{"compound": "Ag2P2S7", "space_group": "C2/m, No. 12", "method": "r2SCAN meta-GGA", "DOS near EF (about ±0.4 eV) [states/eV per atom]": 0.509}
{"compound": "Sc2PSe", "space_group": "Pmmn, No. 59", "system": "-0.75% biaxial strain in the (001) plane", "method": "r2SCAN meta-GGA", "unit-cell parameter a [Å]": 3.769, "lattice parameter b [Å]": 5.325, "unit-cell parameter c [Å]": 7.740, "mass per unit volume [g/cm3]": 4.273, "average nearest-neighbor distance [Å]": 2.604, "minimum first-shell coordination distance d_min of P [Å]": 2.567}
{"compound": "SrMgYTaO6", "space_group": "F-43m, No. 216", "method": "rMS-RPBEl", "calculated smallest valence-to-conduction band gap at the same k-point [eV]": 3.452}
{"compound": "Na2La2BiCl5", "space_group": "I4/mmm, No. 139", "method": "PET-OMat-S+D3(BJ) (machine-learned potential)", "remark": "without LO-TO splitting", "highest Γ-point phonon frequency [cm-1]": 257}